rev-vdW-DF2 run on SiO2 (amorphous, surface OH: 4.1 nm⁻²), band of the Si-O stretch of OH bonded to Hf and Si (mixed with the bend of OH bonded to Si; one mode per cell) at the reacting site after the step O-H* + HfCl4 → O-HfCl3* + HCl, 1.5 nm² supercell (remark: not checked against measurements; one small patch, and a learned potential made the glass; the product may have lower forms) finished: infrared intensity (per cell, field normal to the surface) = 15 km/mol
r2SCAN+rVV10 run on clean silicon (100) surface with p(2×2) dimer buckling, band of the antisymmetric Si-C stretch of CH3 bonded to Si (mixed with the rock of CH3 bonded to Si; one mode per cell) at the reacting site after the step SiMe3(NMe2) → SiMe3* + NMe2*, 1.2 nm² supercell (remark: not checked against measurements; this method's intensities are noisy on Si and Ge, and weak ones by twofold or more; the product may have lower forms) finished: infrared intensity (per cell, field normal to the surface) = 0.1 km/mol